Simulation summary

Task: estimate the r2SCAN ΔSCF on r2SCAN+rVV10 geometries result for a surface In atom (bonded to 4 O, and to I of the adsorbate; 0.7 Å below the adsorbate-free surface's top heavy atom) beside reacted SiH2I2 (split into SiH2 (on O), I (on Zn) and I (on In)) on amorphous InGaZnO4 with 6.9 OH groups/nm² (coverage = 0.86/nm2) (remark: its lab check passed, but had no case like this; one small patch, and a learned potential made the glass; the surface is metastable, as it has a lower form; its calibration, in a metal, may not carry over; other products may be lower).
Answer: binding energy E_b of the indium 3d5/2 level with respect to the vacuum level of the surface without adsorbates (calibrated to one measured line) 449.73 eV

Q: What does HSE06 ΔSCF on r2SCAN+rVV10 geometries give for an In atom (in C2H6In; bonded to 2 C, and to 2 O of the surface) of reacted InMe3 (split into C2H6In (on O) and CH3 (on Zn)) on hydroxylated wurtzite ZnO(0001) with a bridging OH density of 5.6 × 10¹⁴ cm⁻² (coverage = 0.92/nm2) (remark: its lab check passed, but had no case like this; the slab has an unscreened polarization field; the slab's own field lowers the top's lines by roughly 0.2 eV against the substrate's; its calibration, in a metal, may not carry over; other products may be lower)?
A: The binding energy E_b of the indium 3d5/2 level with respect to the vacuum level of the surface without adsorbates (calibrated to one measured line) is 447.46 eV.

Q: What does PBEsol ΔSCF on r2SCAN+rVV10 geometries give for a surface In atom (bonded to 3 P, and to C of the adsorbate; 0.1 Å below the adsorbate-free surface's top heavy atom) beside reacted GaMe3 (split into C2H6Ga (on P) and CH3 (on In)) on clean (110)-oriented InP surface (coverage = 0.68/nm2) (remark: its lab check passed, but had no case like this; its calibration, in a metal, may not carry over; other products may be lower)?
A: The binding energy E_b of the indium 3d5/2 level with respect to the vacuum level of the surface without adsorbates (calibrated to one measured line) is 448.78 eV.

Task: estimate the r2SCAN ΔSCF on r2SCAN+rVV10 geometries result for a surface In atom (bonded to 5 O and F; 1.3 Å below the surface's top heavy atom; one of 3 alike) of fluorinated bixbyite In2O3(111) surface (3.4 bridging F/nm²) (remark: its lab check passed, but had no case like this; its calibration, in a metal, may not carry over).
Answer: In 3d5/2 CEBE (vs. vacuum, calibrated to one measured line) 450.08 eV